When LaRh₂P₂ in P4/nmm is calculated with r²SCAN, the ρ_calc is 7.96 g/cm^3, the signed distance to the hull of all other phases (positive above) is 2 meV/atom, the cohesive energy Ec is 5.55 eV atom⁻¹ and the DOS at EF is 0.51 per eV per atom.

We ran r²SCAN on K₂CeF₆ in P3̄m1 and found that its ρ_calc is 3.64 g/cm^3, its signed distance to the hull of all other phases (positive above) is 76 meV/atom and its cohesive energy Ec is 4.79 eV atom⁻¹.

When BaV₂OF₆ in Cc is calculated with r²SCAN, the ρ_calc is 4.65 g/cm^3, the cohesive energy Ec is 5.42 eV atom⁻¹ and the DOS at EF is 0.446 per eV per atom.

We ran PBE on BaNb₆S₈ in R3̄ and found that its ρ_calc is 5.05 g/cm^3, its signed distance to the hull of all other phases (positive above) is 98 meV/atom, its cohesive energy Ec is 5.68 eV atom⁻¹ and its DOS at EF is 0.70 per eV per atom.

When IrTeBr in P213 is calculated with optB86b-vdW, the ρ_calc is 9.85 g/cm^3 and the DOS at EF is 0.935 per eV per atom.

We ran r²SCAN on Zr6Ta3Mo2C9 in R-3m (no spin) and found that its ρ_calc is 8.99 g/cm^3, its cohesive energy Ec is 7.67 eV atom⁻¹ and its DOS at EF is 0.29 per eV per atom.

We ran r2SCAN+U on CaMn₄Si₅O₁₅ in P1̄ and found that its ρ_calc is 3.60 g/cm^3 and its signed distance to the hull of all other phases (positive above) is -5 meV/atom. Experiment gives it a density of 3.727 g/cm³ (rhodonite, X-ray density).

We ran r²SCAN on potassium metaphosphate (KPO₃) in Pbcm and found that its ρ_calc is 2.81 g/cm^3, its signed distance to the hull of all other phases (positive above) is 27 meV/atom and its cohesive energy Ec is 4.98 eV atom⁻¹. Experiment gives KPO3 (phase not stated) a density of 2.392 g/cm³.

When Ca₃MnN₃ in Cmcm is calculated with r²SCAN, the ρ_calc is 3.39 g/cm^3, the signed distance to the hull of all other phases (positive above) is -50 meV/atom and the cohesive energy Ec is 4.45 eV atom⁻¹.

We ran r²SCAN on bismuth tungstate (Bi₂WO₆) in Aea2 and found that its ρ_calc is 9.23 g/cm^3, its signed distance to the hull of all other phases (positive above) is -44 meV/atom and its cohesive energy Ec is 5.13 eV atom⁻¹. In the lab, Bi2WO6 (Pca21) shows a density of 9.5 g/cm³.

When LiNbO3-type FeScO3 in R3c is calculated with r²SCAN, the ρ_calc is 4.57 g/cm^3, the signed distance to the hull of all other phases (positive above) is 37 meV/atom and the cohesive energy Ec is 6.18 eV atom⁻¹.

When Na2AgI4 in P63/mmc is calculated with r²SCAN, the ρ_calc is 4.26 g/cm^3, the signed distance to the hull of all other phases (positive above) is 87 meV/atom, the cohesive energy Ec is 2.29 eV atom⁻¹ and the DOS at EF is 0.26 per eV per atom.

We ran PBE on brownmillerite Sr₂ScGaO₅ and found that its ρ_calc is 4.70 g/cm^3, its signed distance to the hull of all other phases (positive above) is -23 meV/atom and its cohesive energy Ec is 5.64 eV atom⁻¹.

When MgNiFeO₄ in Imma is calculated with r2SCAN+U, the ρ_calc is 4.64 g/cm^3 and the DOS at EF is 0.198 per eV per atom.

When Tl₃BSe₃ in P2₁/m is calculated with r²SCAN, the ρ_calc is 7.13 g/cm^3, the signed distance to the hull of all other phases (positive above) is -9 meV/atom and the cohesive energy Ec is 3.26 eV atom⁻¹.

We ran r²SCAN on YRu₂Si₂ in I4/mmm and found that its ρ_calc is 6.97 g/cm^3, its signed distance to the hull of all other phases (positive above) is -171 meV/atom, its cohesive energy Ec is 6.18 eV atom⁻¹ and its DOS at EF is 0.42 per eV per atom.

When K2ThP2 in P-3m1 is calculated with r2SCAN+rVV10, the ρ_calc is 4.20 g/cm^3, the signed distance to the hull of all other phases (positive above) is 61 meV/atom and the cohesive energy Ec is 3.96 eV atom⁻¹.

When ZrSn₂S₆ in P3̄1m is calculated with r2SCAN+rVV10, the ρ_calc is 4.11 g/cm^3, the signed distance to the hull of all other phases (positive above) is 75 meV/atom and the cohesive energy Ec is 4.36 eV atom⁻¹.

We ran r²SCAN on CsVTeO6 in Imma and found that its ρ_calc is 5.36 g/cm^3 and its cohesive energy Ec is 4.60 eV atom⁻¹.

When LaWN3 in R3c is calculated with r²SCAN, the ρ_calc is 9.34 g/cm^3 and the cohesive energy Ec is 6.47 eV atom⁻¹.

We ran r2SCAN+rVV10 on Ca₂YI₆ in P2/m and found that its ρ_calc is 4.37 g/cm^3 and its cohesive energy Ec is 3.64 eV atom⁻¹.

We ran r2SCAN+rVV10 on ZrTaTe in P4/nmm (no spin) and found that its ρ_calc is 9.54 g/cm^3, its cohesive energy Ec is 6.17 eV atom⁻¹ and its DOS at EF is 0.68 per eV per atom.

When Gd₂ONF in P3̄m1 is calculated with r²SCAN, the ρ_calc is 8.25 g/cm^3 and the cohesive energy Ec is 6.41 eV atom⁻¹.

We ran r²SCAN on Ba₅Te₃I₄ in C2/m and found that its ρ_calc is 4.14 g/cm^3, its signed distance to the hull of all other phases (positive above) is 60 meV/atom and its cohesive energy Ec is 3.88 eV atom⁻¹.

We ran PBE on Be₅B₇ in P4̄3m and found that its ρ_calc is 2.41 g/cm^3, its cohesive energy Ec is 5.22 eV atom⁻¹ and its DOS at EF is 0.09 per eV per atom.

We ran r²SCAN on MgTi₄Pd₄Al in P4/mmm and found that its ρ_calc is 7.14 g/cm^3, its cohesive energy Ec is 4.65 eV atom⁻¹ and its DOS at EF is 0.609 per eV per atom.

We ran r²SCAN on Ta₃Ru₅B₂ in P4/mbm and found that its ρ_calc is 13.45 g/cm^3, its signed distance to the hull of all other phases (positive above) is -57 meV/atom, its cohesive energy Ec is 7.36 eV atom⁻¹ and its DOS at EF is 0.12 per eV per atom.

We ran r2SCAN+D4 on S₂O₃F₄ in P1 and found that its ρ_calc is 2.36 g/cm^3 and its signed distance to the hull of all other phases (positive above) is 65 meV/atom.

When CsAgF₅ in P4/nmm is calculated with r2SCAN+rVV10, the ρ_calc is 4.37 g/cm^3, the signed distance to the hull of all other phases (positive above) is 34 meV/atom and the cohesive energy Ec is 2.89 eV atom⁻¹.

We ran r2SCAN+U on Li₄CoFe₃O₈ in P1 and found that its ρ_calc is 3.61 g/cm^3 and its signed distance to the hull of all other phases (positive above) is 48 meV/atom.

We ran PBE on MgZn(TeO3)2 in R3 and found that its ρ_calc is 4.16 g/cm^3, its signed distance to the hull of all other phases (positive above) is 45 meV/atom and its cohesive energy Ec is 4.05 eV atom⁻¹.

We ran r²SCAN on CsNaMn₄P₄ in P4/mmm and found that its ρ_calc is 4.05 g/cm^3, its signed distance to the hull of all other phases (positive above) is -3 meV/atom, its cohesive energy Ec is 3.49 eV atom⁻¹ and its DOS at EF is 0.20 per eV per atom.